Computed values

We ran PBE0-D3(BJ) on the gas-phase reaction SnH3(OtBu) → SnH3 + OtBu and found that its r(Sn-O), leaving ligand, reactant geometry is 1.969 Å, its total Wiberg-Mayer bond index to the leaving ligand is 0.73, its relaxed force constant of the cleaved bond, before cleavage is 310 N/m, its QTAIM charge of the leaving ligand in the reactant is -0.64 e and its ΔE$_{elec}$ for dissociation into unrelaxed fragments is 327 kJ mol⁻¹.

We ran PBE0-D3(BJ) on the gas-phase reaction SnH3(OiPr) → SnH3 + OiPr and found that its r(Sn-O), leaving ligand, reactant geometry is 1.970 Å, its total Wiberg-Mayer bond index to the leaving ligand is 0.73, its relaxed force constant of the cleaved bond, before cleavage is 313 N/m, its QTAIM charge of the leaving ligand in the reactant is -0.65 e and its ΔE$_{elec}$ for dissociation into unrelaxed fragments is 328 kJ mol⁻¹.